Calculated properties

According to r2SCAN+rVV10, C16H40As2N2Se6 in P-1 has a Vzz(As) of -18.2 ×10²¹ V/m², a ηQ(As) of 0.20, a magnitude of the As quadrupole coupling constant of 137 MHz, a highest zero-field quadrupole resonance frequency of the As nuclei of 68.8 MHz, a Vzz(N) of 0.177 ×10²¹ V/m² and a ηQ(N) of 0.91.
At the r2SCAN level, La6In2CO in Fm-3m shows a Vzz(La) of -20.3 ×10²¹ V/m², a ηQ(La) of 0.00, a magnitude of the La quadrupole coupling constant of 101 MHz, a highest zero-field quadrupole resonance frequency of the La nuclei of 21.6 MHz, a Vzz(In) of 0.00 ×10²¹ V/m² and a Vzz(C) of 0.00 ×10²¹ V/m².
At the r2SCAN+rVV10 level, BaAg3Te3 in P63/m shows a Vzz(Te) of -20.2 ×10²¹ V/m² and a ηQ(Te) of 0.82.
At the r2SCAN level, Cr2NpRb2S6 in C2/m shows a Vzz(Rb) of -8.22 ×10²¹ V/m², a ηQ(Rb) of 0.12, a magnitude of the Rb quadrupole coupling constant of 26.5 MHz, a highest zero-field quadrupole resonance frequency of the Rb nuclei of 13.3 MHz, a Vzz(Cr) of -0.60 ×10²¹ V/m² and a ηQ(Cr) of 0.13.
At the r2SCAN+rVV10 level, C4H8F4O2Te in C2/c shows a Vzz(O) of -18.0 ×10²¹ V/m², a ηQ(O) of 0.81, a magnitude of the O quadrupole coupling constant of 11.2 MHz, a highest zero-field quadrupole resonance frequency of the O nuclei of 3.05 MHz, a Vzz(Te) of -38.6 ×10²¹ V/m² and a ηQ(Te) of 0.16.
At the r2SCAN level, Al3EuPd2 in P6/mmm shows a Vzz(Pd) of 5.93 ×10²¹ V/m², a ηQ(Pd) of 0.70, a magnitude of the Pd quadrupole coupling constant of 94.6 MHz and a highest zero-field quadrupole resonance frequency of the Pd nuclei of 26.3 MHz.
At the r2SCAN+rVV10 level, Cl6Hg3Se2Zr in P21/c shows a Vzz(Zr) of 1.18 ×10²¹ V/m², a ηQ(Zr) of 0.55, a magnitude of the Zr quadrupole coupling constant of 5.03 MHz, a highest zero-field quadrupole resonance frequency of the Zr nuclei of 1.43 MHz, a Vzz(Se) of -12.4 ×10²¹ V/m² and a ηQ(Se) of 0.21.
At the r2SCAN level, Ca3Ir4Ga4 in I-43m shows a Vzz(Ca) of -5.37 ×10²¹ V/m², a ηQ(Ca) of 0.00, a magnitude of the Ca quadrupole coupling constant of 5.29 MHz, a highest zero-field quadrupole resonance frequency of the Ca nuclei of 1.13 MHz, a Vzz(Ga) of -11.5 ×10²¹ V/m² and a ηQ(Ga) of 0.00.
According to r2SCAN, Al5LaPd in P4/mmm has a Vzz(La) of 1.96 ×10²¹ V/m², a ηQ(La) of 0.00, a magnitude of the La quadrupole coupling constant of 9.75 MHz, a highest zero-field quadrupole resonance frequency of the La nuclei of 2.09 MHz, a Vzz(Pd) of -1.78 ×10²¹ V/m² and a ηQ(Pd) of 0.00.
At the r2SCAN level, Al4NiSr in Cmcm shows a Vzz(Sr) of 4.51 ×10²¹ V/m², a ηQ(Sr) of 0.47, a magnitude of the Sr quadrupole coupling constant of 33.3 MHz, a highest zero-field quadrupole resonance frequency of the Sr nuclei of 5.45 MHz, a Vzz(Ni) of -1.29 ×10²¹ V/m² and a ηQ(Ni) of 0.71.
At the r2SCAN level, LaPdSiN in P4/nmm shows a Vzz(N) of -1.43 ×10²¹ V/m², a ηQ(N) of 0.00, a magnitude of the N quadrupole coupling constant of 0.707 MHz and a highest zero-field quadrupole resonance frequency of the N nuclei of 0.530 MHz.
At the r2SCAN level, BaCu6P2 in P4/mmm shows a Vzz(Ba) of -5.37 ×10²¹ V/m², a ηQ(Ba) of 0.00, a magnitude of the Ba quadrupole coupling constant of 30.6 MHz, a highest zero-field quadrupole resonance frequency of the Ba nuclei of 15.3 MHz, a Vzz(P) of 4.03 ×10²¹ V/m² and a ηQ(P) of 0.00.